Within r²SCAN shifted to the HSE06 gap, Ta2Mg3O8 [#15] is found to have a RI at 589 nm (almost normal to the bc plane) of 1.87, a n(589 nm) at 7° from c of 1.90 and a b-axis refractive index at 589 nm of 1.90. Within r²SCAN+rVV10 shifted to the HSE06 gap, Rb3HoY2Se6 [C2/m] is found to have an index of refraction at 589 nm for light polarized perpendicular to the ab-plane of 2.30, a refractive index along the a axis at 589 nm of 2.43 and a b-axis refractive index at 589 nm of 2.43.